- rutile cell of 16 TiO<sub>2</sub> formula units in which hafnium replaces 1 of the titanium atoms, stress-free, space group Fmm2, the ideal rutile cell's axes a ≤ b, single domain at 0 K and fixed strain: DFT (PBEsol) (remark: the same calculation in r2SCAN+rVV10 missed its lab check; functionals disagree on whether it's polar; the cell is polar, so this may be a frozen ferroelectric's response; undoped rutile TiO2 comes out much too soft) secant permittivity along b between ±1 MV/cm 278, P<sub>ind</sub> along b at 1 MV/cm 24.55 μC/cm2, charged energy density for a b-axis field of 1 MV/cm 7.71 J/cm³